Calculated properties

Formula & Method & Remark & Nearest-neighbour distance to W at the preferred adsorption site [Å] & Adsorption height at the most stable site, measured from the clean surface's topmost atom [Å] & Bader charge in the ground-state adsorption site [e] & Unsigned Hirshfeld spin moment of the adatom in its ground-state adsorption site [μ_B] \\
\hline
a single Ru adatom on W(110) with Ga in a quarter of its top layer & r2SCAN+rVV10 & the added element's arrangement is assumed & 2.40 & 1.44 & -0.63 & 0.00 \\